| Compound | Space group | Theory | Remark | Result |
|---|---|---|---|---|
| Pb₂ZrSnO₆ | I4mm | DFT-PBEsol | - | atomic volume 14.1 Å³/atom |
| Li₈BaSrB₄O₁₂ | Cmmm | PBE+D3(BJ) | doubtful: it includes the strain energy of another functional's geometry | ΔHf -2.48 eV atom⁻¹ |